formation of IrH2(acac) from Ir(acac) and H2 via gas-phase oxidative addition, acac: acetylacetonate
functional: CCSD(T)//ωB97X-D3(BJ)
remark: the same calculation in ωB97M-V missed its lab check on transition metals' reaction enthalpies
reaction enthalpy at 298 K: -195.9 kJ/mol

gas-phase abstraction Ru(EtCp)(dmpd) + CH3 → Ru(cyclo[C(CHCH3)CHCHCHCH])(dmpd) + CH4, dmpd: 2,4-dimethylpentadienyl
functional: r2SCAN-D4//ωB97X-D3(BJ)
remark: the same calculation in ωB97M-V missed its lab check on transition metals' reaction enthalpies
reaction enthalpy at 298 K: -69.1 kJ/mol

gas-phase reaction Ru(C2H5)Cp(CO)2 → Ru(C2H5)Cp(CO) + CO
functional: ωB97M-V//PBE0-D3(BJ)
remark: this method missed its lab check
reaction enthalpy at 298 K: 132.7 kJ/mol

the gas-phase protolysis HfI4 + HCl → HfClI3 + HI
functional: ωB97M-V//ωB97X-D3(BJ)
remark: this method missed its lab check on transition metals' reaction enthalpies
reaction enthalpy at 298 K: -18.5 kJ/mol
Gibbs energy of reaction at 100 °C and 1 bar: -25.6 kJ/mol
Gibbs energy of reaction at 200 °C and 1 bar: -27.7 kJ/mol
Gibbs energy of reaction at 300 °C and 1 bar: -29.9 kJ/mol
Gibbs energy of reaction at 400 °C and 1 bar: -32.1 kJ/mol

gas-phase reaction Ti(N(CH3)2)4 + cyclo[NHSiH2NHSiH2] → Ti(cyclo[NSiH2NHSiH2])(N(CH3)2)3 + HN(CH3)2, second reactant: a molecular model of a silazane ring of two Si; surface modeled: silicon nitride
functional: ωB97M-V//ωB97X-D3(BJ)
remark: not checked against measurements; a structure keeps a stray imaginary mode
reaction enthalpy at 298 K: -26.7 kJ/mol
Gibbs energy of reaction at 100 °C and 1 bar: -27.9 kJ/mol
Gibbs energy of reaction at 200 °C and 1 bar: -27.8 kJ/mol
Gibbs energy of reaction at 300 °C and 1 bar: -27.7 kJ/mol
Gibbs energy of reaction at 400 °C and 1 bar: -27.5 kJ/mol

gas-phase reaction (CH3)3CNH2 → CH3C(CH2)CH3 + NH3
functional: optB88-vdW//PBE0-D3(BJ)
remark: not checked against measurements
reaction enthalpy at 298 K: 53.7 kJ/mol

gas-phase reaction WF6 + cyclo[NHSiH2NHSiH2] → W(cyclo[NSiH2NHSiH2])F5 + HF, second reactant: a molecular model of a silazane ring of two Si; surface modeled: silicon nitride
functional: CCSD(T)//ωB97X-D3(BJ)
remark: not checked against measurements; a structure keeps a stray imaginary mode
reaction enthalpy at 298 K: 3.9 kJ/mol

gas-phase formation of PtClI(CO)2 and HCl from PtCl2(CO)2 and HI by protonolysis
functional: r2SCAN-D4//ωB97X-D3(BJ)
remark: the same calculation in ωB97M-V missed its lab check on transition metals' reaction enthalpies
reaction enthalpy at 298 K: -33.3 kJ/mol

gas-phase formation of HfCl3I and HCl from HfCl4 and HI by protonolysis
functional: CCSD(T)//ωB97X-D3(BJ)
remark: the same calculation in ωB97M-V missed its lab check on transition metals' reaction enthalpies
reaction enthalpy at 298 K: 12.6 kJ/mol

gas-phase reaction WCl4 + H2 → WHCl3 + HCl
functional: PBE0-D3(BJ)
remark: not checked against measurements
reaction enthalpy at 298 K: 94.7 kJ/mol
reaction entropy at 298 K and 1 bar: 39 J/(mol K)

the gas-phase reaction SiPh(OMe)3 + H2O → SiPh(OH)(OMe)2 + MeOH
functional: PBE0-D3(BJ)
remark: not checked against measurements
reaction enthalpy at 298 K: 2.7 kJ/mol
reaction entropy at 298 K and 1 bar: 15 J/(mol K)

the gas-phase oxidative addition Ir(C2H4)Cp + NH3 → IrH(C2H4)(NH2)Cp
functional: CCSD(T)//ωB97X-D3(BJ)
remark: the same calculation in ωB97M-V missed its lab check on transition metals' reaction enthalpies
reaction enthalpy at 298 K: -79.5 kJ/mol

gas-phase reaction Nb((CH3)3CN)(N(CH3)2)3 + H2O → Nb((CH3)3CNH)(N(CH3)2)3(OH)
functional: ωB97M-V//ωB97X-D3(BJ)
remark: not checked against measurements
reaction enthalpy at 298 K: -58.8 kJ/mol
Gibbs energy of reaction at 100 °C and 1 bar: -0.7 kJ/mol
Gibbs energy of reaction at 200 °C and 1 bar: 14.6 kJ/mol
Gibbs energy of reaction at 300 °C and 1 bar: 29.7 kJ/mol
Gibbs energy of reaction at 400 °C and 1 bar: 44.6 kJ/mol

gas-phase reaction ZrBr4 + HF → ZrFBr3 + HBr
functional: r2SCAN-D4//PBE0-D3(BJ)
remark: not checked against measurements
reaction enthalpy at 298 K: -23.8 kJ/mol

the gas-phase protolysis BBr3 + N2H4 → BBr2NHNH2 + HBr
functional: r2SCAN-D4//ωB97X-D3(BJ)
reaction enthalpy at 298 K: -77.4 kJ/mol

gas-phase reaction Fe(iPr-amd)3 + H2O → Fe(OH)(iPr-amd)2 + HiPr-amd, iPr-amd: N,N'-diisopropylacetamidinato
functional: r2SCAN-D4//PBE0-D3(BJ)
remark: not checked against measurements; a ground state's spin is unsure
reaction enthalpy at 298 K: 7.6 kJ/mol